DFT results

CoCuAl$_2$, slab cut parallel to the (110) plane, ~10 Å thick, outermost Al replaced by Ni
functional: DFT-PBEsol
density of states within about 0.2 eV of the Fermi level: 0.866 states/eV per atom
spin polarisation near the Fermi level: -41.50 %
largest spin moment on one atom: 1.451 μB

ordered Sn$_{0.2}$Ge$_{0.8}$S$_{0.2}$Te$_{0.8}$ (Cm, no. 8)
functional: PET-OMat-S (machine-learned potential)
bulk modulus: 30 GPa